Q: What does r2SCAN give for TiRhAs (space group Pnma)?
A: The net moment is 0.00 μB/atom.

Q: What does PBEsol give for 1T-PdSe₂ (space group P3̄m1)?
A: The net moment is 0.00 μB/atom.

Q: What does r2SCAN+rVV10 give for Zr2BBr2 (space group R-3m)?
A: The net moment is 0.00 μB/atom.

Task: estimate the LDA result for CsCd₂ (space group Pmmn).
Answer: net moment 0.00 μB/atom

Task: estimate the r2SCAN+rVV10 result for BaGe₃ (space group P6₃/mmc).
Answer: net moment 0.00 μB/atom

Task: estimate the r2SCAN result for MgGaGe (space group P6̄2m).
Answer: net moment 0.00 μB/atom

Q: What does r2SCAN+rVV10 give for CsSi₄(SeH)₃Se₇ (space group R3)?
A: The net moment is 0.00 μB/atom.

Task: estimate the PBE result for La₂ZnSb₄ (space group P4̄m2).
Answer: net moment 0.00 μB/atom

Task: estimate the r2SCAN+rVV10 result for Hg₂ZnCl₄ (space group Pnma).
Answer: net moment 0.00 μB/atom

Task: estimate the r2SCAN result for YSeF (space group P4/nmm).
Answer: net moment 0.00 μB/atom

Task: estimate the r2SCAN result for alpha-Ga₄GeO₈ (space group C2/m).
Answer: net moment 0.00 μB/atom

Task: estimate the r2SCAN result for Zr₂RuRh (space group Fm3̄m).
Answer: net moment 0.00 μB/atom

Task: estimate the r2SCAN+rVV10 result for MgBe₂Cl₆ (space group Ccce).
Answer: net moment 0.00 μB/atom

Q: What does HSE06 give for ZnCN2 (space group R-3m)?
A: The net moment is 0.00 μB/atom.

Task: estimate the r2SCAN+rVV10 result for Ni₂HfTe₂ (space group P3̄m1).
Answer: net moment 0.00 μB/atom

Q: What does r2SCAN give for Rb₂LiVO₄ (space group Cmc2₁)?
A: The net moment is 0.00 μB/atom.

Q: What does vdW-DF3-opt2 give for Lu₂OsI₂ (space group R3̄m)?
A: The net moment is 0.00 μB/atom.

Task: estimate the r2SCAN+rVV10 result for β-BaZn₂P₂.
Answer: net moment 0.00 μB/atom

Task: estimate the r2SCAN result for Tl₂MgF₄ (space group I4/mmm).
Answer: net moment 0.00 μB/atom

Task: estimate the r2SCAN result for ScTaO₃F₂ (space group Cc).
Answer: net moment 0.00 μB/atom

Q: What does HSE06 give for CuAlSi₂As₄ (space group I4̄)?
A: The net moment is 0.00 μB/atom.

Task: estimate the r2SCAN result for Ti₃Te (space group Pm3̄m).
Answer: net moment 0.00 μB/atom

Task: estimate the r2SCAN result for Na6SrSb2S9 (space group R-3).
Answer: net moment 0.00 μB/atom

Q: What does r2SCAN give for Na₃Ca₂TaO₆ (space group Fddd)?
A: The net moment is 0.00 μB/atom.

Task: estimate the r2SCAN result for LaNi₃H₆ (space group R3̄m).
Answer: net moment 0.00 μB/atom

Q: What does r2SCAN+rVV10 give for Na₂CaSbH (space group P4/mmm)?
A: The net moment is 0.00 μB/atom.

Task: estimate the r2SCAN result for Ca₂Mo₃N₇ (space group P4̄2₁m) (remark: the magnetic order is undecided).
Answer: net moment 0.07 μB/atom

Q: What does r2SCAN+D3 give for Lu₂H₂OI₂ (space group P3m1)?
A: The net moment is 0.00 μB/atom.

Task: estimate the r2SCAN+rVV10 result for Ba₆HfTi₅O₁₈ (space group Amm2).
Answer: net moment 0.00 μB/atom

Q: What does r2SCAN give for TlPb₃S₄ (space group Pm3̄m)?
A: The net moment is 0.00 μB/atom.

Q: What does r2SCAN+rVV10 give for HgPd₂Pt₂S₅ (space group C2/c)?
A: The net moment is 0.00 μB/atom.

Task: estimate the r2SCAN result for Hf₂TiIn₄ (space group P4/mbm).
Answer: net moment 0.00 μB/atom